DFT results

r2SCAN+D3(BJ) run on Bi2SbGaS6 (R3m), under an applied pressure of 6 GPa finished: volume = 21.2 Å³/atom
PET-MAD-S 1.6 (machine-learned potential) run on MoWPt4 (C2/m), +1.6% biaxial strain in the (100) plane finished: energy relative to the unstrained cell = 11.45 meV/atom, mean in-plane stress, positive in tension = 7.257 GPa
DFT (PBEsol) run on VZrInAl (P4mm) finished: density of states within about 0.2 eV of the Fermi level = 0.695 states/eV per atom
DFT (PBEsol) run on Cr7Ga3 (C2/m), +4.5% [010] uniaxial strain (remark: doubtful) finished: computed band gap = 0.00 eV
hybrid DFT (HSE06) run on SrCaMg2Cu4 (P4/mmm) finished: density of states within about 0.4 eV of the Fermi level = 0.343 states/eV per atom
PBEsol+DMFT run on TaFeN4 (P21212) finished: largest lasting moment of a d shell in the paramagnet = 0.637 μB, largest instantaneous moment of a d shell = 1.678 μB, mass enhancement of the quasiparticles = 1.672
vdW-DF-cx run on Pu (P21/m) (remark: doubtful) finished: density of states within about 0.4 eV of the Fermi level = 2.368 states/eV per atom, spin polarisation near the Fermi level = 2.25 %, largest spin moment on one atom = 2.501 μB
TASK run on Cd2InSbO6 (R3), +2.25% [0001] uniaxial strain finished: computed smallest direct gap = 2.133 eV
MACE-MPA-0 (machine-learned potential) run on Ga4BN4Sb (R3m) (remark: without LO-TO splitting) finished: highest zone-center phonon frequency = 709 cm-1
MACE-MPA-0 (machine-learned potential) run on CaSrSc4O8 (P-31m) (remark: without LO-TO splitting) finished: highest zone-center phonon frequency = 800 cm-1
PBEsol+DMFT run on tetrataenite (NiFe) (remark: not the ground state) finished: largest lasting moment of a d shell in the paramagnet = 2.006 μB, largest instantaneous moment of a d shell = 2.461 μB
hybrid DFT (HSE06) run on LaTaO4 (Pbca), +2.4% biaxial strain in the (001) plane finished: mean electron effective mass = 0.73 m_e